Simulation summary

* Pr22ThOs7Tl4 (Cmc21): r2SCAN meta-GGA formation energy per atom -0.22 eV atom⁻¹
* La2Bi4O9 (C2): DD-r2SCANH with spin-orbit coupling minimum direct energy gap less the fundamental gap with the dielectric-dependent hybrid DD-r²SCANH 0.10 eV
* K₁₀SnP₄O₁₆ (P1, no. 1): r2SCAN+rVV10 magnetization M 0.00 μ_B/atom
* InCdHgAgS₄ (Pc, no. 7), (230) slab: r2SCAN+rVV10 surface energy σ 0.50 J/m2
* PtTe₆ (R-3, no. 148): r2SCAN+rVV10 modulus of rigidity (G) 21 GPa, elastic modulus 56 GPa
* TiMgCuNaO₄ (P2₁/m, no. 11): r2SCAN+U compression modulus 128 GPa
* LaC2 (Immm): rev-vdW-DF2 calculated density 5.59 g/cm3, energy relative to competing phases -37 meV per atom, Fermi-level density of states 0.35 per eV per atom; vs experiment: LaC2 (CaC2 type, I4/mmm): density 5290 kg/m³
* Ca2Ni3Ge (R-3m): r2SCAN+rVV10 magnetization M 0.00 μ_B/atom
* Al₃MgNOF₁₂ (P1, no. 1): the Bethe-Salpeter equation for an X-ray absorption spectrum (on r2SCAN's bands) (remark: at one of O's 3 sites) X-ray absorption cross section at the first maximum of the oxygen K edge from the Bethe–Salpeter equation 9.12 Mb
* WCa₂O₅ (P2₁, no. 4): r2SCAN+U modulus of rigidity (G) 55 GPa, elastic modulus 142 GPa
* LiSi (I4₁/a, no. 88): r2SCAN meta-GGA modulus of rigidity (G) 40.6 GPa, elastic modulus 98 GPa
* LiCuSe (F-43m): r2SCAN meta-GGA calculated density 5.08 g/cm3, energy relative to competing phases 49 meV per atom, cohesive energy per atom 3.41 eV atom⁻¹